1. near-interface regular Zn–O bond, a-SiO2 on a-InGaZnO4, 0.6 Å into the amorphous SiO2 from interface 1, total charge 0, reaction: among the atoms of Zn-O + NH3, a step that breaks In-O, In-O, Zn-O, Zn-O, Zn-O, Si-N and N-H and forms In-O, Zn-N, Zn-O, Zn-N and O-H: r²SCAN (remark: one path at one site in one model; may include a change elsewhere in the stack; not checked against measurements) reaction energy (final less initial state) 2.35 eV
2. interfacial Si dangling bond (O₂Si back-bonds) at the Si(110)/SiO2 interface, 1.4 Å into the amorphous SiO2 from interface 1, total charge 0, reaction: Si• + NH3 → Si-NH2 + H: LC-ωPBE (remark: one path at one site in one model; the released atom ends up bonded, not free; an end point may not be fully relaxed; the path dips below its end; not checked against measurements) reaction energy (final less initial state) -0.42 eV